[r2SCAN+rVV10 with HSE06 band edges] face-centered cubic Pt (110)/orthorhombic RuSb2 (110) Schottky contact, coincidence cell 2 (remark: this method failed a lab check: a barrier's change between two metals on one substrate): barrier height Φ_Bn = 0.00985 eV, barrier height Φ_Bp = 0.512 eV